Calculated properties

Compound, System, Functional, Remark, IIR lost per cell (one line of equal height) [km/mol]
amorphous SiO2 with 4.1 OH per nm², "loss peak (mostly the symmetric C-H stretch of CH3 bonded to N) in the infrared difference spectrum (after less before, reacting groups only, field normal to the surface, 20 cm-1 line width) of the step O-H* + (O)2Hf(C5H5)(NMe2)* → (O)3Hf(C5H5)* + HNMe2 (earlier: HfCp(NMe2)3 binds at O-H and loses NMe2 as HNMe2, then the grafted group loses NMe2 as HNMe2 to another O-H), 1.5 nm² cell", r2SCAN+rVV10, "not checked against measurements; one small patch, and a learned potential made the glass; the product may have lower forms", 1.3